According to PBEsol, Cd2SnSiBi4 (space group I-42m, No. 121) has a bulk modulus B0 of 39 GPa. According to PET-MAD-S 1.6 (machine-learned potential), Nb3W5 (space group Im-3m) has a bulk modulus B0 of 185 GPa. According to PBEsol, LiFeO3 (space group R-3, No. 148) has a bulk modulus B0 of 98 GPa. At the PBEsol level, In2Al4N3Sb3 (space group P3m1, No. 156) shows a bulk modulus B0 of 69 GPa. At the Stillinger-Weber (force field) level, Cd6Se3Te2S (space group P31m, No. 157) shows a bulk modulus B0 of 50 GPa. At the LC-ωPBE level, Ba2CaZn3O3S3 (space group R3, No. 146) shows a bulk modulus B0 of 68 GPa. According to PBEsol, LaTiPd2Zn (space group I-4m2, No. 119) has a bulk modulus B0 of 107 GPa. According to PBEsol, YCr2Ga2C (space group P4/mmm, No. 123) has a bulk modulus B0 of 158 GPa. At the PET-MAD-S 1.6 (machine-learned potential) level, RuCu2Al3 (space group P-3m1, No. 164) shows a bulk modulus B0 of 144 GPa. According to SevenNet-0 (machine-learned potential), AcAg2BSeS3 (space group P1, No. 1) has a bulk modulus B0 of 55 GPa. According to PBEsol, Hf2NiGa3 (space group R-3m) has a bulk modulus B0 of 147 GPa. According to PBEsol, Mg2LuNbO6 (space group R3, No. 146) has a bulk modulus B0 of 151 GPa. According to MACE-MPA-0 (machine-learned potential), PtAuAg2 (space group P4mm, No. 99) has a bulk modulus B0 of 120 GPa. According to r2SCAN, YSi (space group P2_1/m, No. 11) has a bulk modulus B0 of 94 GPa. At the SevenNet-l3i5 (machine-learned potential) level, Na3ZnF6 (space group R3, No. 146) shows a bulk modulus B0 of 42 GPa. At the PBEsol level, MgRuSi2O6 (space group C2/m, No. 12) shows a bulk modulus B0 of 122 GPa. According to PBEsol, NiPtAl2 (space group I-4m2) has a bulk modulus B0 of 186 GPa. At the PET-OMat-S (machine-learned potential) level, YMn2Pb2 (space group I4/mmm, No. 139) (remark: not the ground state) shows a bulk modulus B0 of 47 GPa. According to MACE-MPA-0 (machine-learned potential), Li2PbGeTe3Se (space group Cm, No. 8) has a bulk modulus B0 of 18 GPa. According to PET-MAD-S 1.6 (machine-learned potential), Ba2Au2In (space group Immm) has a bulk modulus B0 of 39 GPa. According to PBEsol+D3(BJ), RbMg4P2As (space group P4/mmm, No. 123) has a bulk modulus B0 of 36 GPa. According to HISS, ZrNbRu (space group I4mm) has a bulk modulus B0 of 201 GPa. At the MACE-MPA-0 (machine-learned potential) level, Ta4Ni7Ir (space group C2/m, No. 12) shows a bulk modulus B0 of 222 GPa. According to MACE-MPA-0 (machine-learned potential), Ti3RuAl2 (space group P4/mmm) has a bulk modulus B0 of 117 GPa.